Computed values

Compound	Symmetry	Case	Functional	Height above the unrelaxed terrace [Å]	Shortest Mo-Cu distance [Å]
Cu	Fm-3m	solute element Mo at the (100)-oriented free surface, unreconstructed, with the step along [011], on the vicinal (9 -1 1) surface with terraces 11.4 Å wide, one Mo per 7.6 Å of step, with Mo in place of a top-layer Cu atom in the terrace's middle	GGA-PBEsol	0.12	2.57